Within DFT (r2SCAN), GaN:Si (P63mc, [Si] = 2.7×10²¹ cm⁻³, 6.25% of N sites) (neutral dopants in a periodic supercell, undoped r2SCAN lattice parameters, without SOC) (remark: not checked against measurements) is found to have a total magnetization per dopant atom of 0.54 μ_B, an atom-resolved magnetic moment M(Si) of 0.11 μ_B and a moment carried by the atoms neighbouring silicon of 0.10 μ_B.
In2O3 (space group Ia-3) with 6.25% of the In atoms replaced by W (1.9×10²¹ cm⁻³) (ordered array of neutral impurities, 6 nearest-neighbor O, pure host's r2SCAN lattice, local symmetry 2, spin-orbit coupling neglected) was studied in LAK on r2SCAN geometries (remark: not checked against measurements; another form is close in energy, and other methods may prefer it), where its total magnetization per dopant atom equals 1.97 μ_B, its atom-resolved magnetic moment M(W) equals 1.52 μ_B and its moment carried by the atoms neighbouring tungsten equals 0.04 μ_B.